Computed values

According to r2SCAN, ZnCN$_2$ [I$\bar{4}$2d] (-1.5% uniaxial strain along [110], other dimensions held) has an ε$_s$ of 6.7.